Q: What does r²SCAN+rVV10 with HSE06 band edges give for a tetragonal Ir3Si (101)/tetragonal Sr3SiO5 (110) Schottky contact (remark: this method failed a lab check: a barrier's change between two metals on one substrate)?
A: The n-type SBH is 3.45 eV and the p-type SBH is 2.16 eV.

Task: estimate the HSE06 with r²SCAN's spin-orbit shift result for HfS2 on WSTe (remark: unreliable, as it has next to no gap).
Answer: calculated band gap of WSTe 1.649 eV and calculated band gap of HfS2 2.007 eV

Task: estimate the r²SCAN with HSE06 band edges result for a largely disordered Sr3Mo gate electrode on a-Al2O3, with 4.5 O/nm² at the interface (remark: a learned potential made the glass; doubtful).
Answer: p-type SBH 5.362 eV

Task: estimate the r²SCAN+rVV10 with HSE06 band edges result for the cubic ZnSe (110)/tetragonal AlGaAs2 (100) [zincblende (110)] heterointerface (remark: not checked against measurements).
Answer: valence-band offset (ZnSe minus AlGaAs2) -0.87 eV and conduction-band offset (ZnSe minus AlGaAs2) -0.28 eV

Q: What does r²SCAN+rVV10 give for P4/mmm CoPt(101) on P-3m1 SrMg2Bi2(0001)?
A: The shortest film–substrate distance is 2.60 angstrom and the interface dipole potential is 1.71 eV.

Task: estimate the r²SCAN+rVV10 result for the hexagonal Zr (0001)/tetragonal PbTiO3 (100) interface.
Answer: shortest film–substrate distance 2.11 angstrom and interface dipole potential 0.94 eV

Task: estimate the dielectric-dependent PBE0 result for amorphous Ho0.8Ta0.2O1.7 on Si (remark: a learned potential made the glass; this method failed its lab check; 4f levels left out).
Answer: calculated E_g,ins 5.862 eV

Task: estimate the r²SCAN+rVV10 result for the rhombohedral HgIn (01-12)/orthorhombic MgB7 (001) interface (remark: this method failed a lab check: work of separation).
Answer: work of interfacial separation 1.77 J/m2

Task: estimate the r²SCAN+rVV10 result for a CuZn (110)/ε-TaN-structured TaN (11−20) stack.
Answer: work of separation (WoS) 1.70 J/m2, W_adh (upper limit 2 × metal surface energy) 1.70 J/m2, Young contact angle θ_Y 87 ° and equilibrium interfacial distance d_0 1.95 angstrom

Task: estimate the r²SCAN with HSE06 band edges result for crystalline Re on amorphous HfO2 with 4.5 O/nm² between them (remark: a learned potential made the glass; doubtful).
Answer: p-type SBH 3.474 eV

Task: estimate the r2SCAN meta-GGA result for TaTi on amorphous HfSiO4 (remark: a learned potential made the glass).
Answer: vacuum WF of the gate electrode with the dielectric removed 3.495 eV and unrelaxed work of adhesion 2.489 J/m2

Task: estimate the r²SCAN+rVV10 with HSE06 band edges result for Pna21 CdP2(100) on F-43m ZnTe(110).
Answer: valence-band offset (CdP2 minus ZnTe) 0.25 eV and conduction-band offset (CdP2 minus ZnTe) 0.33 eV